Ru(0001), with a quarter layer of O in hcp hollows (2×2), C atom (bonded to 2 H, C and Zn; C-C 1.53 Å, C-Zn 1.97 Å) of intact adsorbed ZnEt2, coverage 0.57 per nm² by r²SCAN+rVV10 (remark: at best metastable, as a reacted form is lower) → min. C-H bond distance 1.09 Å, largest bond length d(C–H) 1.14 Å, vertical distance above the highest heavy atom of the adsorbate-free surface 1.5 Å
trimethylsilylated α-cristobalite SiO2(101) (2.4 OSiMe3/nm², 2.4 OH/nm²), C atom (in a molecule with no bond to the surface; bonded to 3 H and N; one of 4 alike) of intact adsorbed W(NtBu)2(NMe2)2, adsorbate coverage of 0.61 per nm² by r²SCAN+rVV10 (remark: one of several forms of this termination) → min. C-H bond distance 1.09 Å, largest bond length d(C–H) 1.10 Å, d_C-N 1.45 Å, vertical distance above the highest heavy atom of the adsorbate-free surface 0.5 Å
hydroxylated monoclinic ZrO2(-111), with 4.5 bridging OH per nm², C atom (bonded to 3 H and N; C-N 1.46 Å; one of 7 alike) of intact adsorbed Zr(NMe2)4, coverage 0.75 per nm² by r²SCAN+rVV10 (remark: a bond of the surface opens) → min. C-H bond distance 1.09 Å, largest bond length d(C–H) 1.10 Å, vertical distance above the highest heavy atom of the adsorbate-free surface 1.6 Å
amorphous HfO2 bearing 6.7 fluorine atoms per square nanometer, C atom (bonded to 3 H and Al; C-Al 1.94 Å) of intact adsorbed AlMe3, adsorbate coverage of 0.84 per nm² by r²SCAN+rVV10 (remark: one small patch, and a learned potential made the glass; the surface is metastable, as it has a lower form) → min. C-H bond distance 1.09 Å, largest bond length d(C–H) 1.10 Å, vertical distance above the highest heavy atom of the adsorbate-free surface -0.3 Å
bare Ta(110) surface, C atom (bonded to 3 H and N; one of 2 alike) of intact adsorbed SiMe3(NMe2), adsorbate coverage of 0.81 per nm² by r²SCAN+rVV10 → min. C-H bond distance 1.09 Å, largest bond length d(C–H) 1.10 Å, d_C-N 1.49 Å, vertical distance above the highest heavy atom of the adsorbate-free surface 3.2 Å
β-Si3N4(0001) surface with 6.0 OH and 6.0 NH groups per nm², C atom (in C11H24N3Zr; bonded to 3 H and N; one of 6 alike) of reacted ZrCp(NMe2)3 (turned into C11H24N3Zr (with H from the slab, on O)), adsorbate coverage of 0.67 per nm² by r²SCAN+rVV10 (remark: the surface is metastable, as it has a lower form; other products may be lower) → min. C-H bond distance 1.09 Å, largest bond length d(C–H) 1.10 Å, d_C-N 1.45 Å, vertical distance above the highest heavy atom of the adsorbate-free surface 4.9 Å
bare Ni(111) surface, C atom (in C2H5Zn; bonded to 3 H and C) of the adsorbed product of the step ZnEt2 → ZnEt* + Et*, adsorbate coverage of 1.20 per nm² by r²SCAN+rVV10 (remark: the product may have lower forms) → min. C-H bond distance 1.09 Å, largest bond length d(C–H) 1.10 Å, d(C–C) 1.53 Å, vertical distance above the highest heavy atom of the adsorbate-free surface 4.0 Å
bare W(110) surface, C atom (bonded to 3 H and Ga, and to W of the surface; one of 2 alike) of intact adsorbed GaMe3, adsorbate coverage of 0.88 per nm² by r²SCAN+rVV10 (remark: at best metastable, as a reacted form is lower) → min. C-H bond distance 1.09 Å, largest bond length d(C–H) 1.12 Å, d_C-Ga 2.06 Å, distance from adsorbate C to the bonded surface W atom 2.53 Å, vertical distance above the highest heavy atom of the adsorbate-free surface 2.6 Å
bare (100)-oriented silicon surface with asymmetric dimers in a primitive (2×2) pattern, C atom (bonded to 3 H and N; one of 4 alike) of intact adsorbed Zr(NEtMe)4, adsorbate coverage of 0.42 per nm² by r²SCAN+rVV10 (remark: partly dissociated, with a bond stretched by over 18%) → min. C-H bond distance 1.09 Å, largest bond length d(C–H) 1.10 Å, d_C-N 1.45 Å, vertical distance above the highest heavy atom of the adsorbate-free surface 4.8 Å
hydroxylated α-Al2O3(0001) (15.3 bridging OH/nm²), C atom (bonded to 3 H and Al; C-Al 2.03 Å) of intact adsorbed Al2Me6, adsorbate coverage of 0.73 per nm² by r²SCAN+rVV10 (remark: partly dissociated, with a bond stretched by over 18%) → min. C-H bond distance 1.09 Å, largest bond length d(C–H) 1.10 Å, vertical distance above the highest heavy atom of the adsorbate-free surface 2.8 Å
bare Cu(111) surface, C atom (bonded to 3 H and N; one of 8 alike) of intact adsorbed Zr(NMe2)4, adsorbate coverage of 0.67 per nm² by r²SCAN+rVV10 → min. C-H bond distance 1.09 Å, largest bond length d(C–H) 1.10 Å, d_C-N 1.45 Å, vertical distance above the highest heavy atom of the adsorbate-free surface 3.2 Å
H/Ge(100)-(2×1) (1 ML, one H per dimer atom), C atom (in C6H18N3Zr; bonded to 3 H and N; one of 6 alike) of the adsorbed product of the step Ge-H* + Zr(NMe2)4 → Ge-Zr(NMe2)3* + HNMe2, adsorbate coverage of 0.78 per nm² by r²SCAN+rVV10 (remark: the product may have lower forms) → min. C-H bond distance 1.09 Å, largest bond length d(C–H) 1.10 Å, d_C-N 1.44 Å, vertical distance above the highest heavy atom of the adsorbate-free surface 4.7 Å
bare cubic TaN(100), distorted, C atom (in C6H18N3Sn; bonded to 3 H and N; one of 6 alike) of reacted Sn(NMe2)4 (split into C6H18N3Sn (on Ta) and C2H6N (on Ta)), coverage 0.65 per nm² by r²SCAN+rVV10 (remark: the thin slab distorts; the surface is metastable, as it has a lower form; other products may be lower) → min. C-H bond distance 1.09 Å, largest bond length d(C–H) 1.10 Å, d_C-N 1.48 Å, vertical distance above the highest heavy atom of the adsorbate-free surface 2.3 Å
NH-terminated TiN(111) (1 ML of NH on the sites of the next N layer), C atom (in C6H18N3Ti; bonded to 2 H, N and C; one of 2 alike) of the adsorbed product of the step N-Ti(NEtMe)3* + NH3 → N-Ti(NH2)(NEtMe)2* + HNEtMe (earlier: Ti(NEtMe)4 binds at N-H and loses NEtMe as HNEtMe), adsorbate coverage of 1.08 per nm² by r²SCAN+rVV10 (remark: an idealized termination; the product may have lower forms) → min. C-H bond distance 1.09 Å, largest bond length d(C–H) 1.10 Å, d_C-N 1.46 Å, d(C–C) 1.53 Å, vertical distance above the highest heavy atom of the adsorbate-free surface 3.7 Å